[r2SCAN+rVV10] Y6P2Te3S (C2/m): λ at the reflectance dip = 420 nm, reflectance at the dip minimum = 24 %
[r2SCAN] Hf-Ni-Cu-In compound Hf2NiCu3In2 (P3m1): λ at the reflectance dip = 730 nm, reflectance at the dip minimum = 43 %
[r2SCAN] Sr-Pt-Zn compound Sr3Pt2Zn3 (Cmcm): λ at the reflectance dip = 590 nm, reflectance at the dip minimum = 48 %
[r2SCAN] Y4NSeS2 (P2/m): λ at the reflectance dip = 420 nm, reflectance at the dip minimum = 12 %
[r2SCAN] Nb-Pd-Ag compound NbPd2Ag (P4/mmm): λ at the reflectance dip = 470 nm, reflectance at the dip minimum = 48 %
[r2SCAN] Ti-Ir-Zn compound Ti3Ir2Zn (P4/mmm): λ at the reflectance dip = 440 nm, reflectance at the dip minimum = 43 %
[r2SCAN] calcium platinum germanide Ca2PtGe (Amm2): λ at the reflectance dip = 420 nm, reflectance at the dip minimum = 35 %
[r2SCAN] Y3IrAg2In3 (P-62m): λ at the reflectance dip = 400 nm, reflectance at the dip minimum = 34 %
[r2SCAN] K2TaTe3O12 (R-3m): λ at the reflectance dip = 650 nm, reflectance at the dip minimum = 5 %
[r2SCAN] Y-Ag-Ga compound Y2AgGa (Amm2): λ at the reflectance dip = 410 nm, reflectance at the dip minimum = 32 %
[r2SCAN] Sr-Rh-Cd compound Sr2Rh2Cd (Immm): λ at the reflectance dip = 450 nm, reflectance at the dip minimum = 46 %
[r2SCAN+rVV10] KGaSb (Pmmn): λ at the reflectance dip = 390 nm, reflectance at the dip minimum = 36 %
[r2SCAN] CaCu6O8 (Fm-3m): λ at the reflectance dip = 530 nm, reflectance at the dip minimum = 19 %
[r2SCAN] Y-Pd-Al compound Y6Pd13Al4 (Im-3m): λ at the reflectance dip = 500 nm, reflectance at the dip minimum = 43 %
[r2SCAN] Sr2Ni4GeSi (P-3m1): λ at the reflectance dip = 580 nm, reflectance at the dip minimum = 43 %
[r2SCAN] Zr-Pd-Pt compound Zr3Pd2Pt (P21/m): λ at the reflectance dip = 410 nm, reflectance at the dip minimum = 41 %